First-principles data

formula  space group  system  theory  result
orthorhombic lead uranate  Pbcm, orthorhombic  -  r²SCAN shifted to the HSE06 gap+SOC  long-wavelength index of refraction 2.25; clamped-ion dielectric permittivity ε(∞) 5.04; 589 nm refractive index 2.32; long-wavelength birefringence 0.104; birefringence value (Δn) at λ = 589 nm 0.100; Abbe number (νd) 21
Sr2Mg3InSn4  P-4m2  -  r2SCAN  optical reflectivity R at 450 nm 63 %; optical reflectivity R at 550 nm 52 %; optical reflectivity R at 633 nm 53 %; optical reflectivity R at 650 nm 52 %
monoclinic C8H8N2Se  P21/c, monoclinic  -  r²SCAN+rVV10  electron mass in a direction 16° away from the perpendicular to the b–c plane 3.0 m_e; me* (16° from [001]) 12 m_e; me*[010] 17 m_e
rhombohedral Ba4 O12 Pu1 Ru3  R-3m, rhombohedral  99Ru Mössbauer resonance  r2SCAN  average isomer shift relative to Ru metal -0.25 mm/s
tetragonal Br2 Li1 Na1  I-42d, tetragonal  -  r²SCAN+rVV10  energy above the hull (EAH) 74 meV per atom; cohesion energy 3.12 eV atom⁻¹; D_calc 2.74 g/cm^3
monoclinic Ga4 Ge2 Y3  C2/m, monoclinic  -  r2SCAN  optical reflectivity R at 450 nm 48 %; optical reflectivity R at 550 nm 53 %; optical reflectivity R at 633 nm 53 %; optical reflectivity R at 650 nm 53 %
rhombohedral B6 Ca1 Hf1 O18 Sr6  R-3, rhombohedral  -  r2SCAN  bulk modulus (K) 68.0 GPa
trigonal As2 Mg1 Zn2  P-3m1, trigonal  -  r2SCAN  electric field gradient Vzz at Mg 0.114 ×10²¹ V/m²; EFG asymmetry parameter η at the Mg site 0.00; Mg NQCC (absolute value) 0.547 MHz; highest Mg NQR frequency 0.164 MHz; electric field gradient Vzz at Zn 0.57 ×10²¹ V/m²; EFG asymmetry parameter η at the Zn site 0.00
monoclinic S6 Ta2 W1  C2/m, monoclinic  -  r²SCAN+rVV10  D(EF) with spin-orbit interaction 0.26 per eV per atom; atomisation energy per atom including spin-orbit effects 5.70 eV atom⁻¹
triclinic C32H28N6NiO4  P-1, triclinic  -  r²SCAN+rVV10  average N Bader charge -0.71 e; average H Bader charge 0.06 e; average Ni Bader charge 1.25 e; average C Bader charge 0.12 e; average O Bader charge -0.63 e
triclinic Ag1 B6 Ba7 O18  P-1, triclinic  -  r2SCAN  volume per atom 15.0 Å3/atom
tetragonal Cu1 Rh1 Zn2  I4/mmm, tetragonal  -  r2SCAN  imaginary part of the interband dielectric function at 3 eV 8.9; imaginary part of the interband dielectric function at 5 eV 9.8